Computed values

BEEF-vdW on rev-vdW-DF2 geometries run on bare Ru(0001), ordered monolayer of the thiol C6HF5S (R-SH → RS* + ½ H2, R = pentafluorophenyl), 3.97 molecules per nm², 2 per cell (remark: not checked against measurements) finished: reaction energy per molecule relative to the uncoated surface and gas-phase molecules (negative = favorable) = -2.03 eV, work function of the bare surface = 5.24 eV
r²SCAN+rVV10 run on short-circuited RuAl(110)/Hf0.5Zr0.5O2(001)/RuAl(110) capacitor with a ferroelectric Pca2_1 film, 8 cation planes thick, ordered alloy, CsCl-type RuAl strained to fit the film, abrupt single-domain model, polarization counted from cubic fluorite, with 1/2 O removed and 1/2 F added for each outermost cation at its top interface, polarized away from the top interface, planes counted from the interface that the polarization points away from (remark: not checked against measurements) finished: average atoms-in-molecules (AIM) charge per cation in cation layer 7 = 2.66 e, average atoms-in-molecules (AIM) charge per cation in cation layer 8 = 2.34 e